Compound & Space group & System & Theory & Remark & Result \\
\hline
V_O defect in amorphous In-Sn oxide, In/Sn = 1/1 & - & Fermi level at the conduction band edge, relative to ½O$_2$ & HSE06 (relaxed in HSE06) & a learned potential made the glass; not checked against measurements & SD of E$_{form}$ over sites (charge state +2) 0.69 eV \\
hydroxylated m-ZrO$_2$(001) (7.5 μ-OH per nm²) & - & band of the symmetric Si-C stretch of CH3 bonded to Si (one mode per cell) at the reacting site after the step O-H* + SiMe3(NMe2) → O-SiMe3* + HNMe2, cell area 1.1 nm² & rev-vdW-DF2 & the product may have lower forms & average bond length for the stretching mode 1.880 Å \\
h-BN & P6$_3$/mmc & C$_{\mathrm{B}}$-H$_{\mathrm{i}}$ complex, at the measured lattice, charge +1, spin 1/2, about C3v symmetry, nucleus: B with 3 N at 1.44 to 1.47 Å, 2.37 Å from the atom with the most spin, mean of 3 alike & HSE06 hybrid DFT & this charge is never the stable one; in a test radical the isotropic part was over 25% off the all-electron value & principal ¹¹B hyperfine coupling constant of smallest magnitude -1.29 MHz; intermediate-magnitude principal value of the ¹¹B hyperfine tensor -2.98 MHz; largest-magnitude principal value of A(¹¹B) -4.11 MHz; core polarisation term of the ¹¹B isotropic HFCC -0.09 MHz \\
gaseous AsCl2(OiPr) & - & name: dichloro(isopropoxy)arsine & binary-encounter-Bethe (BEB) theory on Hartree-Fock orbitals with an ωB97M-V threshold & this method missed its lab check & maximum total EI cross section 18.1 Å² \\
monoclinic HfO2 & P21/c & C on O's site next to Sn on Hf's site, on the O site with 3 Hf neighbours at a mean 2.08 Å, net spin 2 μB at charge 0 and 1 μB at charge -1, in a metastable form at charge -1 & DD-r2SCAN & one charge is never the lowest (negative U); the spin is unsure; such values missed their lab check & energy released on relaxing charge state 0 from the equilibrium geometry of charge state -1 to its own 1.07 eV; Huang–Rhys S of the final charge state 0 after a vertical transition at the geometry of charge state -1 28; effective mode energy in charge state 0, one-dimensional 0/-1 configuration coordinate 32 meV; energy released on relaxing charge state -1 from the equilibrium geometry of charge state 0 to its own 1.11 eV; Huang–Rhys S of the final charge state -1 after a vertical transition at the geometry of charge state 0 28; effective mode energy in charge state -1, one-dimensional 0/-1 configuration coordinate 33 meV \\
reaction (Cp)* → CHCHCHCHCH* on Al-terminated NiAl(100) & - & - & optB88-vdW//rev-vdW-DF2 & not checked against measurements & reaction energy for separately adsorbed reactants and products 0.05 eV \\
reaction Rh(acac)(cod)* → Rh(cyclo[CCH2CH2CHCHCH2CH2CH])(acac)* + H* on Rh(211) precovered with 11.2 B per nm² & - & 1.78 nm² cell, acac: acetylacetonate, cod: 1,5-cyclooctadiene & harmonic transition-state theory on rev-vdW-DF2 & this method missed its lab check on clean surfaces' barriers; the surface itself rearranges; may be too fast, as any rise to the separated fragments isn't counted & log10 k$_f$(200 °C) in s⁻¹ 8.8; log10 k$_f$(300 °C) in s⁻¹ 9.5; log10 k$_f$(400 °C) in s⁻¹ 10.1 \\
O vacancy with added N near the interface of HfO2/SiO2 on Si0.75Ge0.25(001) strained to Si & - & in amorphous SiO$_2$ on top of Si$_{0.75}$Ge$_{0.25}$(001), 0.1 Å away from their boundary, interface 1 & HISS & one site in one model; the same calculation in HSE06 missed its lab check & (0/-1) charge transition level above the VBM of Si$_{0.75}$Ge$_{0.25}$ 0.22 eV \\
Cl-covered α-cristobalite SiO$_2$(101) (4.9 Cl atoms/nm²) & - & one impact of a neutral 25 eV Ar atom, 0° off-normal, 0 K slab, initial line of flight 1.52 Å from Cl (1.5 Å above z = 0) and 1.48 Å from Si (0.5 Å below), depth z positive into the slab from the outermost host atom & r2SCAN molecular dynamics & one trajectory, not a mean & kinetic energy (KE) of the substrate atoms at a simulation time of 1.2 fs 0.00 eV; kinetic energy (KE) of the substrate atoms at a simulation time of 7.1 fs 0.00 eV; kinetic energy (KE) of the substrate atoms at a simulation time of 13 fs 0.01 eV; kinetic energy (KE) of the substrate atoms at a simulation time of 19 fs 0.18 eV; kinetic energy (KE) of the substrate atoms at a simulation time of 25.3 fs 1.84 eV; kinetic energy (KE) of the substrate atoms at a simulation time of 26.7 fs 2.53 eV \\
Au at the Cu(111)/TaN(0001) coincidence interface with Ta-terminated WC-type TaN & - & interfacial solute density of one atom per 0.66 nm², 4:3 surface cells in coincidence at 30°, TaN side strained by -0.6% and -0.6% & r2SCAN meta-GGA & not checked against measurements; an idealized interface, with no sites tried inside the TaN & E$_{seg}$ at the most favorable segregation site, relative to a substitutional site in bulk Cu (negative if bound) -0.03 eV \\
Mo & Im-3m & Cu-Cl pair (Cu on Mo's site and Cl on Mo's site), 108-site supercell, 2.87 Å apart, on lattice sites 3.15 Å apart, sharing 4 host neighbours & r2SCAN meta-GGA & this method missed its lab check on indium's pairs in Cu and Ag & E$_{bind}$ (> 0 attractive, < 0 repulsive) 0.413 eV \\
gaseous BMe(NH3) & - & name: ammine(methyl)boron & binary-encounter-Bethe (BEB) theory on Hartree-Fock orbitals with an ωB97M-V threshold & this method missed its lab check & maximum total EI cross section 9.34 Å² \\
AlN(10-10) surface terminated by one OH per top-layer Al and one H per top-layer N & - & reaction O-H* + WF6 → O-WF5* + HF (first ligand exchange), 0.93 nm² surface cell & r2SCAN+rVV10 & this method missed its lab check on barriers; other bonds change too & forward reaction barrier from the adsorbed state 0.38 eV; overall reaction barrier, maximum energy rise from any state to a subsequent state, including product desorption 0.78 eV \\
aqueous cleavage of the Ge-S bond of Ge(OH)3-SGeH3 (a cluster model of sulfur-passivated germanium) by HF & - & 3 additional explicit water molecules, 1 M etchant, associative mechanism & PBE0-D3(BJ)/SMD//B3LYP-D4 & this method missed its lab check & Gibbs free energy of the reactant complex relative to the separated reactants at 25 °C 13.6 kJ/mol; free energy of TS1 (Ge–F formation with H transfer) relative to the isolated reactants at 25 °C 45.4 kJ/mol; G(first intermediate, adduct) − G(separated reactants) at 25 °C 28.5 kJ/mol; G(TS2) − G(separated reactants) for H transfer at 25 °C 67.3 kJ/mol; second-intermediate free energy referenced to the free reactants (adduct, 25 °C) 64.6 kJ/mol \\
amorphous oxide of In and Zn in the atomic ratio 5:1 & - & O atom (bonded to 3 In; to 4 In without the defect; 1.57 Å from the defect) at an O vacancy (charge +2; the missing O was bonded to 3 In and 1 Zn; nearest metals Zn at 1.3 Å, In at 2.3 Å, In at 2.4 Å, In at 2.9 Å and Zn at 3.2 Å) & r2SCAN meta-GGA & such values missed their lab check; a learned potential made the glass; includes a lasting rearrangement of the glass & C_Q(¹⁷O) 4.97 MHz; electric-field-gradient (EFG) asymmetry η 0.54 \\
Ga(CH$_2$)(CH$_3$)$_2$ + OH abstraction channel of the gas-phase O + Ga(CH$_3$)$_3$ reaction & - & - & transition-state theory with Eckart tunneling on r2SCAN-D4//ωB97X-D3(BJ) & in ωB97M-V at 300 °C it's limited by collisions, so only an upper bound; overstated, as the saddle lies below the reactants; the pair may be trapped as a complex & log₁₀ of the rate coefficient in cm³ molecule⁻¹ s⁻¹ at 100 °C in the high-pressure limit -9.2; log₁₀ of the rate coefficient in cm³ molecule⁻¹ s⁻¹ at 200 °C in the high-pressure limit -9.2; log₁₀ of the rate coefficient in cm³ molecule⁻¹ s⁻¹ at 300 °C in the high-pressure limit -9.1; log₁₀ of the rate coefficient in cm³ molecule⁻¹ s⁻¹ at 400 °C in the high-pressure limit -9.1 \\
hafnon (HfSiO$_4$) & - & Ge$_{\mathrm{Hf}}$, charge +1, spin 1/2, about C1 symmetry, nucleus: Hf with 8 O at 2.06 to 2.37 Å, 2.16 Å from the atom with the most spin & DD-PBE0 on HSE06 geometries & the isotropic part lacks core polarization & A$_{iso}$(¹⁷⁷Hf) -16.7 MHz; ¹⁷⁷Hf anisotropic hyperfine parameter b (A∥ = a + 2b) 0.54 MHz \\
polar o-Hf$_{0.5}$Zr$_{0.5}$O$_2$ with 18.8% of the cations replaced by Ho and 4.69% of the O sites left vacant as compensation & - & fully relaxed, single Hf$_{13}$Zr$_{13}$Ho$_6$O$_{61}$ SQS & r2SCAN+rVV10 & the polar phase is strongly distorted; a more distorted form of the stress-free polar phase is lower & average volume per cation 34.42 Å^3; average polar distortion amplitude per anion, measured from the fluorite positions 0.184 Å \\
O1 Zn1 & - & Ag$_{\mathrm{Zn}}$-H$_{\mathrm{i}}$ complex, global-minimum configuration found for each charge state & HSE06 hybrid DFT & not checked against measurements & relaxation volume ΔV$_{rel}$ of the 0 charge state 12.9 Å^3; biaxial strain coefficient of the formation energy, (001) plane, tensile strain positive, charge state q = 0 -121 meV/%; strain derivative of the defect formation energy for uniaxial stress along [100] (tensile strain positive), charge state 0, minimum over defect orientations -35 meV/%; highest slope of formation energy vs. tensile strain among defect orientations, uniaxial stress along [100], charge 0 -33 meV/% \\
amorphous oxide of Ga and Zn in the atomic ratio 1:1 & - & Ga atom (with a share of the trapped electrons; neighbours O at 1.87, 1.89 and 2.07 Å; nearest metal Ga at 2.54 Å; 4.54 Å from the defect) at interstitial H (charge -1; as a hydroxyl; nearest metals Ga at 2.4 Å, Ga at 2.6 Å, Zn at 2.7 Å, Ga at 2.8 Å and Ga at 2.8 Å) & r2SCAN meta-GGA & a learned potential made the glass; metals trap two of the electrons & sphere-projected s population difference for the same atom (defective minus defect-free) 0.12 \\
TiC & Fm-3m & Sb on C's site & RPBE on r2SCAN geometries & not checked against measurements & dissolution energy of Sb with bulk Sb and diamond as reference states 6.32 eV \\
gas-phase oxidative addition Ru(cymene) + HBr → RuH(cymene)Br & - & cymene: p-cymene & collision theory for hard spheres 5 Å across & not checked against measurements; no saddle was found, and the real rate may be far lower; needs a change of spin, so may be far slower; may be far slower at low pressure & triplet-channel upper bound on log₁₀[k$_∞$(100 °C)/(cm³ molecule⁻¹ s⁻¹)] -9.5; triplet-channel upper bound on log₁₀[k$_∞$(200 °C)/(cm³ molecule⁻¹ s⁻¹)] -9.5; triplet-channel upper bound on log₁₀[k$_∞$(300 °C)/(cm³ molecule⁻¹ s⁻¹)] -9.5; triplet-channel upper bound on log₁₀[k$_∞$(400 °C)/(cm³ molecule⁻¹ s⁻¹)] -9.4 \\
OH/H-terminated GaN(10-10) (one OH on each top-layer Ga, one H on each top-layer N) & - & C atom (in C3H9Si; bonded to 3 H and Si; one of 3 alike) of reacted SiMe3Cl (split into C3H10OSi (with OH from the slab, with no bond to the surface) and Cl (on Ga)), 1.01 nm⁻² coverage & r2SCAN ΔSCF on r2SCAN+rVV10 geometries & not checked against measurements; other products may be lower & C 1s core-level shift with respect to C bound to 3 H and Si in gaseous trimethylchlorosilane -1.37 eV; initial-state contribution to the C 1s core-level binding-energy shift relative to C bonded to 3 H and Si in gaseous SiMe3Cl -0.44 eV; final-state contribution to the C 1s core-level shift vs. C bonded to 3 H and Si in gas-phase SiMe3Cl -0.93 eV \\
lone strontium atom on a free-standing one-layer 1T-PtS$_2$ membrane with one missing S atom in the top face & - & - & RPBE on r2SCAN+rVV10 geometries & not checked against measurements; assumes that the spin changes freely & activation energy for passing through the sheet from above, starting from the landing site 2.94 eV; activation energy for passing through the sheet from below, starting from the landing site 2.92 eV \\
polar Pca2₁ phase of HfO$_2$ with 3.12 cat.% Ca and 3.12 cat.% W & - & zero stress, one Hf$_{30}$CaWO$_{64}$ SQS supercell, coherent switching, oxygen moving across the cation planes, Pbcm pathway & r2SCAN meta-GGA & the same calculation in r2SCAN+rVV10 missed its lab check; real films switch at far lower fields & forward intrinsic coercive field (maximum-slope estimate from the switching path) 19.7 MV/cm; E$_c$ (intrinsic, max. path slope, backward) 20.6 MV/cm \\
Si(001)-2×1 surface without adsorbates & - & band of the antisymmetric Sn-H stretch of SnH2 bonded to Ge (one mode per cell) at the reacting site after the step SnH4(g) → SnH3* + H* (at neighbouring atoms of two dimers in one row (bare Si and bare Ge)), cell area 2.4 nm² & rev-vdW-DF2 & the product may have lower forms & harm. freq. 1812 cm-1 \\
amorphous Nb2O5 & - & one N2 molecule, at one cell's lowest site, centred 2.4 Å from the nearest atom of the undisturbed glass, closest contact N to O 2.61 Å & rev-vdW-DF2 on r2SCAN+rVV10 geometries & not checked against measurements; a learned potential made the glass & incorporation energy relative to the isolated gas species (negative if bound) 0.10 eV \\
cubic As1 Ga1 & F-43m & Be_i at the 90° Ga-core Shockley partial, Burgers vector 1/6⟨112⟩, line along ⟨110⟩, glide plane (111), core structure: glide set, with the double-period reconstruction, one defect per 16.0 Å of line & r2SCAN meta-GGA & this method missed its lab check in Si & binding energy to the dislocation in charge state 0 (positive = attractive) 1.29 eV \\
β-ZrF$_4$(100) slab with one ZrF$_4$ unit added & - & reaction ZrBr2* + F* + HBr(g) → ZrBr3* + HF(g) at the added Zr atom (originally bonded to 6 F), 1.54 nm² surface cell & r2SCAN+rVV10 & not checked against measurements; a state may be metastable & reaction energy for uptake of the ligand 0.30 eV \\
aqueous half-reaction [GeCl$_2$(OH)$_2$(H$_2$O)] + 2 H⁺ + 2 e⁻ ⇌ [GeCl$_2$(H$_2$O)] + 2 H$_2$O & - & - & LC-ωPBE-D3(BJ)/SMD//B3LYP-D4 with no outer waters & the same calculation in ωB97M-V/SMD missed its lab check; the method's mean absolute error on like measurements is 0.44 V & E°_red (vs. SHE) -0.10 V \\
bixbyite In2O3 & Ia-3 & N on O's site next to a vacancy of In, on the In site with 6 O neighbours at a mean 2.19 Å, net spin 1 μB at charge +3 and 0 μB at charge +2 & HISS & it has rearranged away from the named sites; one charge is never the lowest (negative U); the same atoms are lower as another defect; such values missed their lab check & energy released on relaxing charge state +3 from the equilibrium geometry of charge state +2 to its own 1.18 eV; Huang–Rhys S of the final charge state +3 after a vertical transition at the geometry of charge state +2 37; effective mode energy in charge state +3, one-dimensional +3/+2 configuration coordinate 28 meV; energy released on relaxing charge state +2 from the equilibrium geometry of charge state +3 to its own 1.25 eV; Huang–Rhys S of the final charge state +2 after a vertical transition at the geometry of charge state +3 36; effective mode energy in charge state +2, one-dimensional +3/+2 configuration coordinate 31 meV \\
4H-SiC & - & Mg$_{\mathrm{Si}}$-N$_{\mathrm{C}}$ complex, global-minimum configuration found for each charge state & HSE06 hybrid DFT & not checked against measurements & Fermi level above E$_V$ at which the stable charge state changes between +1 and 0, for a hydrostatic volume change of -1.5% 0.306 eV; Fermi level above E$_V$ at which the stable charge state changes between +1 and 0, for a hydrostatic volume change of +1.5% 0.309 eV; thermodynamic transition level ε(+1/0) relative to the valence band maximum under -2% biaxial strain in the (001) plane 0.144 eV; thermodynamic transition level ε(+1/0) relative to the valence band maximum under +2% biaxial strain in the (001) plane 0.280 eV; Fermi level above E$_V$ at which the stable charge state changes between +1 and 0, for the lowest-energy defect orientation at -1% strain under uniaxial stress along [100] 0.224 eV; Fermi level above E$_V$ at which the stable charge state changes between +1 and 0, for the lowest-energy defect orientation at +1% strain under uniaxial stress along [100] 0.280 eV \\